At the r2SCAN+rVV10 level, a wurtzite GaN(0001) capacitor with shorted CoAl(110) electrodes (8 cation planes thick, CsCl-type CoAl strained to fit the film, abrupt single-domain model, at the interface that the polarization points away from) (remark: not checked against measurements) shows an areal density of contacts from the film's Ga to the electrode's Co of 6.8 per nm², a shortest length of contacts from the film's Ga to the electrode's Co of 2.70 Å and a mean length of contacts from the film's Ga to the electrode's Co of 2.71 Å.